Task: estimate the r2SCAN+rVV10 result for the reaction [CH3O]* + Mo(cht)(CO)3 → [CH3O]Mo(cht)(CO)2* + CO (Mo(cht)(CO)3 = tricarbonyl(cycloheptatriene)molybdenum) at a full inhibitor layer of trimethoxy(propyl)silane (bound by Si(nPr)(OMe)3 → SiC5H13O2* + CH3O*; 1.7 per nm²), less one molecule per cell, on bare TiN(100) (1.78 nm² cell) (remark: not checked against measurements; a spectator ligand has slipped on or left its metal).
Answer: E(adsorbed products) − E(separated reactants) -0.91 eV

Q: What does rev-vdW-DF2//r2SCAN+rVV10 give for the reaction [C6H8]H* + RuO4 → [C6H8]ORuO2(OH)* at a full inhibitor layer of 1-hexyne (bound by BuCCH → C6H9* + ½ H2; 6.3 per nm²) on bare (0001) face of ruthenium (1.57 nm² supercell) (remark: not checked against measurements)?
A: The E(adsorbed products) − E(separated reactants) is -1.27 eV.

Task: estimate the optB88-vdW//r2SCAN+rVV10 result for the reaction O-H* + MoCl5 → O-MoCl4* + HCl at a full inhibitor layer of (dimethylamino)trimethylsilane (bound by SiMe3(NMe2) + H* → SiC3H9* + C2H7N; 2.5 per nm²), less one molecule per cell, on (101)-oriented α-cristobalite SiO₂ with single ≡Si–OH groups at a surface concentration of 4.9 nm⁻² (1.63 nm² supercell) (remark: not checked against measurements).
Answer: E(adsorbed products) − E(separated reactants) -0.61 eV and overall reaction energy, separated reactants to separated products -0.56 eV

Task: estimate the rev-vdW-DF2//r2SCAN+rVV10 result for the reaction O-H* + MoCl5 → O-MoCl4* + HCl on aminated monoclinic HfO2(001), with 3.8 bridging NH2 and 3.8 bridging OH per nm² (1.06 nm² cell) (remark: not checked against measurements; the slab has a lower form).
Answer: E(adsorbed products) − E(separated reactants) -1.22 eV, overall reaction energy, separated reactants to separated products -0.84 eV and energy cost of desorbing the volatile by-product 0.38 eV

Task: estimate the rev-vdW-DF2//r2SCAN+rVV10 result for the reaction [C4H9S]* + TiI4 → I* + [C4H9S]TiI3 at a full inhibitor layer of butanethiol (bound by BuSH → C4H9S* + ½ H2; 6.1 per nm²), less one molecule per cell, on bare Cu(111) (1.48 nm² cell) (remark: not checked against measurements; the separated products may be too high).
Answer: overall reaction energy, separated reactants to separated products -0.15 eV

Task: estimate the optB88-vdW//r2SCAN+rVV10 result for the reaction Ru(C6H6)(chd) → Ru(C6H6)* + chd (Ru(C6H6)(chd) = (benzene)(1,3-cyclohexadiene)ruthenium) on β-Si₃N₄(0001) slab carrying 6.0 OH and 6.0 NH surface groups per nm² (1.50 nm² supercell) (remark: not checked against measurements; the slab has a lower form).
Answer: E(adsorbed products) − E(separated reactants) 2.54 eV, overall reaction energy, separated reactants to separated products 2.65 eV and energy cost of desorbing the volatile by-product 0.11 eV

Task: estimate the HSE06-D3(BJ)//r2SCAN+rVV10 result for the reaction [C4H9S]* + MoCl5 → Cl* + [C4H9S]MoCl4 at a full inhibitor layer of butanethiol (bound by BuSH + NH2* → C4H9S* + NH3; 3.4 per nm²) on Si(100)-(2×1), with one NH2 and one H on each dimer, and every NH2 on the same side of the row (1.18 nm² cell) (remark: not checked against measurements).
Answer: E(adsorbed products) − E(separated reactants) -1.15 eV and overall reaction energy, separated reactants to separated products -0.33 eV

Task: estimate the HSE06-D3(BJ)//r2SCAN+rVV10 result for the reaction Ru(EtCp)2 → C14H17Ru* + H* (by C-H scission; Ru(EtCp)2 = bis(ethylcyclopentadienyl)ruthenium) at a full inhibitor layer of pyridine (bound by pyridine → C5H4N* + H*; 2.0 per nm²) on native oxide of molybdenum, modeled as amorphous MoO₃ with 4.1 OH per nm² (1.46 nm² supercell) (remark: not checked against measurements; a structure isn't fully relaxed; its electronic state is in doubt; one patch of a glass that a learned potential made).
Answer: E(adsorbed products) − E(separated reactants) 0.62 eV

Task: estimate the optB88-vdW//r2SCAN+rVV10 result for the reaction [C4H9S]* + WOCl4 → Cl* + [C4H9S]WOCl3 at a full inhibitor layer of butanethiol (bound by BuSH → C4H9S* + ½ H2; 6.1 per nm²) on bare (110) face of tungsten (1.48 nm² supercell) (remark: not checked against measurements).
Answer: E(adsorbed products) − E(separated reactants) 0.93 eV and overall reaction energy, separated reactants to separated products 1.42 eV